## 4H-SiC (P63mc), Ca_Si, 4H polytype, charge +1, spin 3/2, on the quasi-cubic site of Si, about Cs symmetry, nucleus: C with 3 Si at 1.85 to 1.86 Å and 1 Ca at 2.25 Å, with the most spin, mean of 2 alike
HSE06 results
remark: a state with opposed spins is lower; the ground state is unsure
principal ¹³C hyperfine value (smallest in size): -1.11 MHz
principal ¹³C hyperfine value (middle in size): -1.13 MHz
principal ¹³C hyperfine value (largest in size): 53.8 MHz
core-polarization part of the isotropic ¹³C hyperfine coupling: -21.0 MHz

## diamond (C), Mg_C–Va_C pair, charge -1, spin 3/2, about C2h symmetry, nucleus: C with 3 C at 1.50 to 1.51 Å and 1 Mg at 2.06 Å, 2.77 Å from the atom with the most spin, mean of 2 alike
HSE06 results
remark: the ground state is unsure
principal ¹³C hyperfine value (smallest in size): 20.1 MHz
principal ¹³C hyperfine value (middle in size): 20.1 MHz
principal ¹³C hyperfine value (largest in size): 47.9 MHz
core-polarization part of the isotropic ¹³C hyperfine coupling: -10.3 MHz